| compound | symmetry | system | theory | remark | result |
|---|---|---|---|---|---|
| NbFeNiGa | I-4m2, #119 | - | MVS | - | density of states within about 0.4 eV of the Fermi level 0.662 states/eV per atom |
| Fe2Ni | Pnma, #62 | - | BEEF-vdW | - | density of states within about 0.4 eV of the Fermi level 0.937 states/eV per atom; spin polarisation near the Fermi level -52.66 %; largest spin moment on one atom 2.628 μB |
| TiCoSi4 | R-3m, #166 | nickel on the silicon site (NiSi) (6-fold site), 1 of 16 replaced | optPBE-vdW | - | density of states within about 0.4 eV of the Fermi level 0.455 states/eV per atom |
| La3Co2Ge4 | C2/m, #12 | arsenic on the germanium site (AsGe) (3-fold site), 1 of 12 replaced | BEEF-vdW | - | density of states within about 0.4 eV of the Fermi level 0.696 states/eV per atom |
| epsilon-tantalum nitride | P-62m, #189 | palladium on the tantalum site (PdTa) (3-fold site), 1 of 18 replaced | PBEsol | - | density of states within about 0.4 eV of the Fermi level 0.217 states/eV per atom |
| NbWMo2 | P4/mmm, #123 | - | PBEsol | - | density of states within about 0.4 eV of the Fermi level 0.500 states/eV per atom |
| Ti4NiGaN2 | P-6m2, #187 | indium on the gallium site (InGa), 1 of 4 replaced | HSE06 | - | density of states within about 0.4 eV of the Fermi level 0.437 states/eV per atom |
| Ba2LaPd4Sn3 | C222, #21 | strontium on the barium site (SrBa), 1 of 6 replaced | optPBE-vdW | - | density of states within about 0.4 eV of the Fermi level 0.615 states/eV per atom |
| CaIrSn | P31m, #157 | neutral iridium monovacancy (VIr) (next to 6 Ca and 3 Sn), 27 atoms per supercell | revTPSS | - | density of states within about 0.4 eV of the Fermi level 0.494 states/eV per atom |
| Ru3Co | P-6m2, #187 | - | PBEsol | - | density of states within about 0.4 eV of the Fermi level 0.945 states/eV per atom; spin polarisation near the Fermi level -3.98 %; largest spin moment on one atom 1.195 μB |
| Mg2Pt2ZnIn | P-4m2, #115 | - | r2SCAN | doubtful | density of states within about 0.4 eV of the Fermi level 0.386 states/eV per atom; energy of mixing from MgPtIn and MgPtZn in the F-43m structure 25.34 meV/atom |
| SrMoF6 | Fm-3m, #225 | sulfur on the fluorine site (SF), 1 of 24 replaced | HSE06 | - | density of states within about 0.4 eV of the Fermi level 0.000 states/eV per atom; net spin moment of the cell 7 μB; largest spin moment on one atom 1.284 μB |
| Zr2IrP | P-1, #2 | niobium on the zirconium site (NbZr) (next to 3 Ir and 4 P), 1 of 16 replaced | PBEsol | - | density of states within about 0.4 eV of the Fermi level 0.683 states/eV per atom |
| Y2Pd2In | P4/mbm, #127 | cadmium on the palladium site (CdPd), 1 of 12 replaced | r2SCAN | - | density of states within about 0.4 eV of the Fermi level 0.565 states/eV per atom |
| Y2ScTe2 | P4/mbm, #127 | - | vdW-DF2 | - | density of states within about 0.4 eV of the Fermi level 1.110 states/eV per atom |
| C15 TiCo2 | - | barium on the titanium site (BaTi), 1 of 8 replaced | optB86b-vdW | - | density of states within about 0.4 eV of the Fermi level 1.372 states/eV per atom |
| CrRu5 | P1, #1 | - | r2SCAN | - | density of states within about 0.4 eV of the Fermi level 0.894 states/eV per atom |
| NbMo4SSe9 | - | neutral antisite molybdenum on the selenium sublattice (MoSe) (site 2 of 5) in a sheet, 30 atoms per supercell | HSE06 | - | density of states within about 0.4 eV of the Fermi level 0.021 states/eV per atom |
| La8SbP3Te4 | R-3m | neutral Te vacancy (site 2 of 2), 32-atom cell | r2SCAN | - | density of states within about 0.4 eV of the Fermi level 0.517 states/eV per atom |
| Cu6MoO8 | Pm-3, #200 | neutral helium at an interstitial site (He(i)), 30 atoms per supercell | r²SCAN+D3(BJ)-ATM | - | density of states within about 0.4 eV of the Fermi level 0.386 states/eV per atom; spin polarisation near the Fermi level 8.67 %; net spin moment of the cell 10.51 μB; largest spin moment on one atom 1.393 μB |
| SrNiSnGe2 | I4mm, #107 | neutral antisite tin on the germanium sublattice (SnGe), 25 atoms per supercell | r2SCAN | - | density of states within about 0.4 eV of the Fermi level 0.346 states/eV per atom |
| Mg2Pd3As2 | C2/m, #12 | neutral arsenic monovacancy (VAs), 28 atoms per supercell | LAK | - | density of states within about 0.4 eV of the Fermi level 0.362 states/eV per atom |
| La6Sn2NO | Fm-3m, #225 | carbon on the nitrogen site (CN), 1 of 4 replaced | r2SCAN | - | density of states within about 0.4 eV of the Fermi level 0.698 states/eV per atom |
| Ti5Nb2 | C2/c, #15 | - | PBEsol | - | density of states within about 0.4 eV of the Fermi level 1.328 states/eV per atom |
| MoRh3Al2 | P4/mmm, #123 | iron on the rhodium site (FeRh) (13-fold site), 1 of 12 replaced | PBEsol | - | density of states within about 0.4 eV of the Fermi level 0.381 states/eV per atom |
| IrGe2 | C2/m, #12 | neutral germanium monovacancy (VGe) (site 2 of 3), 36 atoms per supercell | r²SCAN+SOC | doubtful | density of states within about 0.4 eV of the Fermi level 0.366 states/eV per atom |
| TaWMoP3 | P-6m2 | Zr substituting for Ta (site 1 of 2), 1 in 6 | SCAN+rVV10 | - | density of states within about 0.4 eV of the Fermi level 0.403 states/eV per atom |
| Sc2AgGa | P4/mmm, #123 | neutral antisite silver on the gallium sublattice (AgGa), 32 atoms per supercell | HSE12s | - | density of states within about 0.4 eV of the Fermi level 0.523 states/eV per atom |
| Hf2TaMoSi2 | Pmn21, #31 | - | HSE06 | - | density of states within about 0.4 eV of the Fermi level 0.197 states/eV per atom |
| CaPtSn | P31m, #157 | - | MS-PBEl | - | density of states within about 0.4 eV of the Fermi level 0.459 states/eV per atom |
| Fe11Ni2Co2Pt | Pmmm, #47 | well-separated dopants | PBEsol | - | density of states within about 0.4 eV of the Fermi level 0.948 states/eV per atom; spin polarisation near the Fermi level -49.02 %; net spin moment of the cell 34.48 μB; largest spin moment on one atom 2.733 μB |
| MgPd5Ga | P4/mmm, #123 | neutral antisite magnesium on the palladium sublattice (MgPd) (12-fold site), 28 atoms per supercell | PBEsol | - | density of states within about 0.4 eV of the Fermi level 0.489 states/eV per atom |